Computed values

r2SCAN+rVV10 predicts that Pt(111) on WO3(−101) (monoclinic tungsten trioxide structure) (remark: this method failed a lab check: a work of adhesion's change between two substrates) has a work of separation of 0.43 J/m², a work of adhesion (at most twice the metal's surface energy) of 0.43 J/m² and a contact angle of 143 degrees.
r2SCAN+rVV10 predicts that AlP(110) [F-43m] with a ZnSiAs2(110) [I-42d] overlayer has a work of separation of 2.00 J/m², a shortest distance across of 2.29 Å and an interface dipole of 0.08 eV.